First-principles data

HSE06-D3(BJ) on r2SCAN+rVV10 geometries predicts that one CO molecule on free-standing trigonal-prismatic (1H) monolayer MoS2 with a vacancy cluster of one Mo and all six surrounding S (remark: r2SCAN+rVV10 missed its lab check on the few such cases measured; the molecule can also react with the sheet) has an energy of physisorption (negative if energetically favourable) of -0.227 eV.
rev-vdW-DF2 predicts that atomic Cl on the Mo(111) surface (1.9 Cl atoms/nm², most stable site) (remark: this method missed its lab check on pure metals) has an E_ads of Cl vs. HCl(g) − ½ H2(g), negative if exothermic of -2.15 eV.
HSE06-D3(BJ)//r2SCAN+rVV10 gives the reaction GaCl(g) → GaCl* (adsorption of a growth species) on adsorbate-free GaAs(110) (surface cell area 1.35 nm²) (remark: not checked against measurements) an adsorption energy E_ads (negative if bound) of -1.19 eV.
rev-vdW-DF2 predicts that atomic P on the TiN(100) surface (1.4 P atoms/nm², most stable site) (remark: this method missed its lab check on pure metals) has an energy of adsorption per phosphorus atom from PH3 gas with 3/2 H2 gas given off (negative for an exothermic process) of -0.24 eV.